Calculated properties

We ran MACE-MPA-0 (machine-learned potential) on intermetallic VFeIrNi (Pmmm) (biaxial ε_∥ = +0.5%, (001) plane) and found that its E(ε) − E(0) is 0.657 meV per atom and its half-trace of the in-plane stress tensor (compression negative) is 1.686 GPa.